## HfAl$_{4}$C$_{4}$ in P$\bar{3}$m1, temperature: 300, mass of: Hf, mass: 27.0
Boltzmann equation in PET-MAD, on a structure that the potential relaxed and DFT didn't, with Hf's mass set to 27 results
remark: without scattering by electrons
lattice thermal conductivity along the b axis at room temperature from the Boltzmann transport equation using a machine-learning potential with the atomic mass of one element changed: 41.01 W/m·K
lattice thermal conductivity along the c axis at room temperature (BTE, machine-learning potential) with the atomic mass of one element changed: 27.70 W/m·K

## Mn$_{2}$AlHfSiN$_{5}$ in P2$_{1}$, temperature: 300, grain: 20, mass of: Hf, mass: 40.0
Boltzmann equation in PET-OMat, on a structure that the potential relaxed and DFT didn't, with Hf's mass set to 40 results
remark: without scattering by spins
lattice thermal conductivity along the b axis at room temperature from the Boltzmann transport equation using a machine-learning potential with the atomic mass of one element changed: 13.95 W/m·K
lattice thermal conductivity along the c axis at room temperature (BTE, machine-learning potential) with the atomic mass of one element changed: 12.52 W/m·K
mean phonon thermal conductivity for 20 nm grains at room temperature from the Boltzmann transport equation with a machine-learned interatomic potential and a modified mass for one atomic species: 3.34 W/m·K

## Hg$_{2}$Ni$_{3}$TeO$_{8}$ in P4$_{3}$32, temperature: 300, mass of: Hg, mass: 112.4
Boltzmann equation in PET-OMat, on a structure that the potential relaxed and DFT didn't, with Hg's mass set to 112.4 results
remark: without scattering by spins
lattice thermal conductivity along the b axis at room temperature from the Boltzmann transport equation using a machine-learning potential with the atomic mass of one element changed: 1.30 W/m·K
lattice thermal conductivity along the c axis at room temperature (BTE, machine-learning potential) with the atomic mass of one element changed: 1.30 W/m·K